Computed values

With r2SCAN+rVV10, we obtain for orthorhombic AlPtBiSe4 (Pnma) a calculated direct gap Eg^dir of 1.28 eV.